Simulation summary

Q: What does HISS give for the Sc$_{3}$TiIr$_{4}$ (110) surface (No. 123) (slab thickness = 8.7 Å) (remark: doubtful: it includes the strain energy of another functional's geometry)?
A: The surface energy is 2.30 J/m2.

Q: What does vdW-DF-C09 give for the SrAg$_{2}$InGa (010) surface (No. 44) (slab thickness = 4.5 Å) (remark: doubtful: it includes the strain energy of another functional's geometry)?
A: The surface energy is 1.03 J/m2.